Simulation summary

## Li3PrSb2 (No. 164)
DFT (r2SCAN) results
atomic volume: 22.7 Å³ per atom

## Ge2SiTe3 (No. 156)
DFT (r2SCAN) results
net magnetic moment μ: 0.00 μB/atom

## LaRuSiH (No. 129)
phonons alone in r²SCAN, at 300 K results
electronic mean free path ℓ at T = 300 K calculated with r²SCAN: 7.0 nm

## Ti2SbP (No. 194)
DFT (r2SCAN) results
solar absorption efficiency of a flat surface: 48 %
luminous transmittance in daylight (200 nm film): 0.0 %
ωp,mid/ωp,max (principal values): 1
R at 555 nm: 42 %
plasmonic quality factor −ε1/ε2 at 555 nm: 0.00
reflectance contrast between polarisations at 555 nm: 3 points

## ZnBeS2 (No. 122), temperature: 300, bands: hse06, carriers: holes, doping: 19
AMSET (r²SCAN's bands fitted to HSE06's, with spin-orbit coupling) results
relative contribution of polar optical phonons to hole scattering in the pure crystal at 300 K: 86 %
hole POP scattering rate at 300 K (undoped crystal): 49.2 per ps
hole conductivity σp from AMSET (10¹⁹ holes/cm³, 300 K): 42 S/cm
thermoelectric power from AMSET for 10¹⁹ holes/cm³ at 300 K: 346 μV/K

## CaMgNiH4 (No. 198), carriers: electrons
a calculation of masses (PBEsol's bands fitted to HSE06's, without spin-orbit coupling) results
smallest HSE06 direct gap between the first and second conduction bands near the band edge: 0.00 eV
limited electron m*_DOS (HSE06): 6.99 m_0

## Li3B7O12 (P-1)
hybrid DFT (HSE06) results
computed band gap Eg: 7.46 eV

## MgAl2C2 (No. 194)
hybrid DFT (HSE06) results
computed Eg (direct): 1.79 eV

## MgHg2MnTe4 (No. 121)
r²SCAN+rVV10 results
mh* along the heaviest direction: 1.85 m_0
splitting between the top two valence bands at the VBM: 0.00 eV
minimum CB to CB+1 separation ΔE_min around the CBM: 0.49 eV
minimum splitting between the top two valence bands near the VBM: 0.00 eV

## half-Heusler HfPtSn
DFT (r2SCAN) results
formation energy: -1.08 eV per atom

## SrLaON (No. 109)
r²SCAN+rVV10 results
atomic volume: 17.9 Å³ per atom

## LaAu2 (No. 191)
DFT (r2SCAN) results
r2SCAN resistivity of a square wire of width 8 nm at 300 K: 39.0 μΩ·cm

## Cs3AlCl6 (No. 225)
hybrid DFT (HSE06) results
atomic volume: 34.9 Å³ per atom

## Cd4P2Se (P42/nmc)
DFT (r2SCAN) results
formation energy: -0.30 eV per atom

## Ca3Cu2N3 (No. 139)
PET-OMAD, harmonic, on a structure that the potential relaxed and DFT didn't results
frequency of the softest zone-centre optic mode with a machine-learning interatomic potential (negative when imaginary): 85 cm⁻¹
ML-potential frequency of the top Gamma-point phonon excluding the LO shift: 768 cm⁻¹
lowest phonon frequency at cell-doubling wavevectors from a machine-learning potential (negative if imaginary): 44 cm⁻¹
imaginary soft-mode frequency from an ML potential (most negative value, 0 if none): 0 cm⁻¹
MLIP maximum phonon frequency: 770 cm⁻¹
average vibrational frequency calculated with a machine-learned force field: 280 cm⁻¹

## CaBiI (P4/nmm)
rev-vdW-DF2 results
atomic volume: 32.3 Å³ per atom

## V4HO3 (No. 221)
DFT (r2SCAN) results
atomic volume: 9.3 Å³ per atom

## Hf2Os3Al9 (No. 63)
a learned potential, at 300 K with vibrations, on a structure that the potential relaxed and DFT didn't results
volume at 300 K from a machine-learned potential including vibrational effects: 15.86 Å³ per atom

## MgPtSi (No. 62)
r²SCAN, for the best-conducting or the mean polarisation results
remark: above a zero of ε1 at 3.73 eV that is too damped to count
energy of the lowest-lying plasmon mode for the most conducting or the mean polarization: 19.24 eV

## Tl4SiO4 (No. 88)
hybrid DFT (HSE06) results
atomic volume: 24.9 Å³ per atom

## double perovskite NiMnIn2O6
r²SCAN+U results
atomic volume: 10.4 Å³ per atom

## α-GaGeTe
rev-vdW-DF2 results
computed band gap Eg: 0.00 eV

## LuRh3 (No. 221)
DFT (r2SCAN) results
formation energy ΔEcp relative to the most competing phases: 14 meV/atom
D(EF): 0.91 per eV per atom

## Ca2YCd2 (No. 127)
DFT (r2SCAN) results
atomic volume: 30.4 Å³ per atom